Computed values

Q: What does r2SCAN+rVV10 give for the ligand transfer F* + HBr → Br* + HF, which hands Br to the added Zr atom (originally bonded to 6 F) on β-ZrF4(100) carrying one extra ZrF4 formula unit (1.54 nm² slab cell)?
A: The Br-Zr distance at the transition state (a bond that the reaction forms) is 2.83 Å, the H-F distance at the transition state (a bond that the reaction forms) is 1.31 Å, the H-Br distance at the transition state (a bond that the reaction breaks) is 1.58 Å, the F-Zr distance at the transition state (a bond that the reaction breaks) is 2.05 Å and the lower bound on the transition state's imaginary frequency is 367 cm-1.